Computed values

Q: What does r²SCAN+rVV10 give for the etch step (*O)Si(OH)3 + H2O(g) + H2O(g) → *OH + H2O(g) + Si(OH)4(g) (H2O breaking the last Si-O back bond, with a second H2O as the proton's relay; once the site has reacted with 1 H2O) on α-quartz SiO2(0001) with 9.7 geminal silanols per nm² (1.44 nm² cell) (remark: not checked against measurements)?
A: The energy change on co-adsorbing the two unreacted molecules (negative means bound) is -1.23 eV, the energy of reaction for infinitely separated reactants and products is 1.26 eV, the ΔE<sub>rxn</sub> (separated reactants → separated products, best site found) is 0.90 eV and the reaction energy from separated reactants to adsorbed products is -1.06 eV.